DFT results

[HSE] AgAuCuPSe₄ (I4̄, tetragonal) (remark: doubtful: the cell and its end members may not have kept one structure): alloy formation enthalpy from the I4̄ parent compounds Ag₂CuPSe₄ and Au₂CuPSe₄ = -4.534 meV per atom